Calculated properties

reaction step from MoO2F2* and AlH3* to AlH3F* and MoO2F* on the Mo(110) facet
functional: rev-vdW-DF2
remark: this method missed its lab check; a much lower path may exist; DFT didn't follow the whole path; a reactant or product has no intact minimum
transition-state energy relative to the separately adsorbed reactants: 1.22 eV

dissociation of Al(N(CH3)2)2(Cp)* into Al(N(CH3)2)(Cp)* and N(CH3)2* on Al/Rh-terminated RhAl(110)
functional: RPBE//rev-vdW-DF2
remark: this method puts whole depositions too far uphill
energy change of the surface reaction, each species adsorbed on its own: -0.57 eV

TiTaN2 (space group No. 141), vacancy-assisted Cu migration, ordered compound, not a random alloy, X_N–V_N pair (X = migrating atom)
functional: PBEsol on r2SCAN geometries
remark: the same calculation in r2SCAN missed its lab check; diffusion in real samples may be far faster
activation energy for diffusion including the vacancy formation energy relative to N2: 4.58 eV

gaseous MoO2FCl, name: chlorofluorodioxomolybdenum
functional: PBE0-D3(BJ)//ωB97X-D3(BJ)
remark: not checked against measurements
IE_v: 12.04 eV
adiabatic ionization energy (AIE): 11.70 eV
vertical electron affinity EA_v: 1.55 eV
electron affinity (adiabatic): 2.32 eV
anion VDE: 2.98 eV

adsorbed Mo(C6H6)2 on silicon-terminated MoSi2(10-11) (hexagonal polymorph)
functional: rev-vdW-DF2
change in zero-point energy upon adsorption: 0.05 eV
total net Bader charge summed over the adsorbate atoms: 0.41 e
ΔWF on adsorption, 1.78 nm² per adsorbate: -1.36 eV
harmonic ν_max of the adsorbate: 3100 cm^-1

an adlayer of atomic Br on Mo/N-terminated β-Mo2N(001), 1.08 nm² cell
functional: RPBE//rev-vdW-DF2
remark: not checked against measurements
ΔEf per adsorbate at 0.9 nm^-2 vs. Br2(g), mean: -2.17 eV
ΔEf per adsorbate at 1.9 nm^-2 vs. Br2(g), mean: -2.17 eV
ΔEf per adsorbate at 3.7 nm^-2 vs. Br2(g), mean: -2.12 eV
ΔEf per adsorbate at 5.6 nm^-2 vs. Br2(g), mean: -2.08 eV
ΔEf per adsorbate at 6.5 nm^-2 vs. Br2(g), mean: -1.88 eV
ΔEf per adsorbate at 7.4 nm^-2 vs. Br2(g), mean: -1.67 eV

amorphous Al2O3 on amorphous InGa3Zn2O8, In atom (bonded to 5 O at 2.01 to 2.35 Å; 6.2 Å into the amorphous InGa3Zn2O8 from the interface) in a stack
functional: DFT-HSE06
remark: one small model of the interface
ground-state In partial charge from intrinsic atomic orbitals: 1.18 e

Ga vacancy near the pseudomorphic Al0.5Ga0.5N/GaN(0001) interface, 6.0 Å into the Al0.5Ga0.5N from interface 2, the N face, (000-1), of GaN against Al0.5Ga0.5N, at a site bonded to 4 N, Fermi level at the VBM of GaN, against α-Ga
functional: DFT-HSE06
remark: one site in one model; the defect moves or rebonds away from this site; a hybrid's energy for a metal is a doubtful reference; not checked against measurements
E_f (q = +3): 6.35 eV
E_f (q = +2): 7.19 eV

amorphous Al2O3 with 7.2 OH/nm², reaction OH* + Hthd → thd* + H2O (Hthd = 2,2,6,6-tetramethyl-3,5-heptanedione (enol)), 2.22 nm² surface unit cell
functional: HSE06-D3(BJ)//r2SCAN+rVV10
remark: not checked against measurements; one patch of a glass that a learned potential made; the slab has a lower form
E(adsorbed products) − E(separated reactants): -1.23 eV
net reaction energy with reactants and products at infinite separation: -0.61 eV
by-product desorption energy: 0.63 eV

H-transfer step from adsorbed CH3C(CH)CH3 to the Ru(10-15) surface, CH3C(CH)CH3* → CH3C(C)CH3* + H*
functional: RPBE//rev-vdW-DF2
remark: not checked against measurements
energy change of the surface reaction, each species adsorbed on its own: -0.10 eV

amorphous InGaZnO4, O atom (bonded to 2 In, 1 Ga and 1 Zn; to 1 In, 1 Ga and 1 Zn without the defect; 3.51 Å from the defect) at an O vacancy (charge +2; the missing O was bonded to 1 In, 1 Ga and 2 Zn; nearest metals Zn at 1.9 Å, Ga at 2.1 Å, Zn at 2.5 Å, In at 3.0 Å and Ga at 3.1 Å)
functional: LAK on r2SCAN geometries
remark: such values missed their lab check; a learned potential made the glass; the sign means little, as η is near 1
C_Q(¹⁷O): -2.87 MHz

HF on C-type (bixbyite) In2O3(111) after fluorination to 10.1 F per square nanometre, undissociated, 0.56 molecules/nm²
functional: r2SCAN+rVV10
remark: one of several forms of this termination
length of the shortest adsorbate-to-surface F-In bond: 2.16 angstrom
d_min(H···F) of F-H···F hydrogen bonds, adsorbate H to acceptor: 1.26 angstrom
largest adsorption-induced change in F-H bond length: 0.138 angstrom

reaction Ni(CH2CHCH2)Cp(g) + SiH4(g) → NiSi(s) + CpH(g) + CH3CHCH2(g) + H2(g)
functional: ωB97M-V with measured sublimation enthalpies and rev-vdW-DF2's formation energy of the solid
remark: this method missed its lab check
reaction enthalpy at 298 K: -2.74 eV

dissociation step *H2 → 2 *H on the (100) facet of CoSi terminated by both Co and Si
functional: harmonic transition-state theory on RPBE//rev-vdW-DF2
log10 k_fwd (s⁻¹) at 200 °C: 9.1
log10 k_fwd (s⁻¹) at 300 °C: 9.8
log10 k_fwd (s⁻¹) at 400 °C: 10.4
log10 of the site-normalized backward rate constant in s⁻¹ at unit coverages, 300 °C: 11.6
base-10 logarithm of the reactive sticking coefficient at 300 °C: -1.6

non-crystalline In–Ga–Zn oxide with [In]:[Ga]:[Zn] = 5:1:3, In atom (neighbours O at 2.07, 2.10, 2.12, 2.15 and 2.29 Å; nearest metal In at 3.21 Å; 3.31 Å from the defect) at an O vacancy holding one H (charge 0; as H on metal; the missing O was bonded to 2 In, 1 Ga and 1 Zn; nearest metals In at 2.0 Å, In at 2.0 Å, In at 2.6 Å, In at 3.3 Å and Ga at 3.5 Å)
functional: HSE06 on r2SCAN geometries
remark: not checked against measurements; a learned potential made the glass; the structure isn't a minimum in HSE06; it may ionize in a larger cell; this method's Ga and In couplings were 30 to 70% too small in two measured radicals; the isotropic part lacks core polarization; this form is never the stable one in HSE06
isotropic hyperfine constant A_iso of ¹¹⁵In: 163 MHz
smallest-magnitude principal value of the ¹¹⁵In hyperfine tensor: 161 MHz
second-strongest principal hyperfine coupling to the indium-115 nucleus: 162 MHz
principal value of A(¹¹⁵In) with the largest magnitude: 167 MHz

GaSb-I, Cu interstitial defect
functional: DD-RSH-CAM
remark: the guest may have taken a host atom's site
distance between Cu and its nearest neighbor Ga in the -1 charge state: 2.44 angstrom

SiH(NMe2)3 adsorbed on bare NiAl(110), coverage 1.08 per nm², intact
functional: vdW-DF2
remark: the same calculation in r2SCAN+rVV10 missed its lab check; at best metastable, as a reacted form is lower in r2SCAN+rVV10
ΔE_ads (negative means binding): -0.51 eV

gas-phase dissociative ionization e⁻ + NbO(OMe)2 → NbO(OMe) + OCH3⁺ (rearranged) + 2 e⁻
functional: B2GP-PLYP-D3(BJ)//ωB97X-D3(BJ)
remark: not checked against measurements
thermochemical threshold Eth(0 K): 12.16 eV

isolated neutral Sr–Rh diatomic system, lowest-energy spin-unrestricted solution found
functional: scalar-relativistic Hartree-Fock
remark: unlike r2SCAN's
Nα − Nβ at R = 0.4 Å: 3
Nα − Nβ at R = 0.5 Å: 3

β-Ga2O3, substitutional Mg impurity at the Ga site, Ga site in a shell of 6 O, mean radius 2.00 Å, charge states 0 and -1 with net moments of 1 μB and 0 μB respectively
functional: HISS
remark: this level is far from its measurements
configuration-coordinate difference ΔQ between the q = 0 and q = -1 equilibrium geometries: 2.86 amu^½ Å
max. atomic displacement, 0/-1: 0.22 angstrom

gaseous Te(tBu)F⁻, doublet, anion of: (tert-butyl)fluorotellurium
functional: ωB97X-D3(BJ)
q_Hirshfeld(Te): -0.21 e
t-butyl Hirshfeld charge: -0.32 e
q_Hirshfeld(F): -0.47 e
Hirshfeld spin density on Te: 0.74
Hirshfeld spin population on the tert-butyl ligand: 0.07
Hirshfeld spin density on F: 0.19

gaseous Ge2H4, name: digermene
functional: binary-encounter-Bethe (BEB) theory on Hartree-Fock orbitals with an ωB97M-V threshold
remark: not checked against measurements
peak position of the electron-impact ionization cross section: 52 eV

SrNi2Sb2 (space group No. 139), relaxed using the r2SCAN functional
functional: HSE06 + Boltzmann transport with a constant relaxation time
remark: the same calculation in r2SCAN missed its lab check on Hall coefficients for a constant mean free path
initial slope dρ_H/dB of the ordinary Hall resistivity for B ∥ a at 295 K (negative if electron-like): 2.26 ×10⁻¹⁰ m³/C
ordinary weak-field Hall coefficient at 295 K with the field along the c axis (negative for electron-like carriers): -0.585 ×10⁻¹⁰ m³/C
ordinary RH at 295 K (low-field limit, directional average, negative if electron-like): 1.31 ×10⁻¹⁰ m³/C

c-Si, Hf interstitial defect, μ_tot(q = +2) = 2 μB, μ_tot(q = +1) = 3 μB
functional: HISS
remark: the spin is unsure; such values missed their lab check
0 K emission peak width (FWHM) for capture of a CBM electron by the +2 charge state: 0.11 eV
emission linewidth at 0 K for hole capture by the +1 charge state: 0.12 eV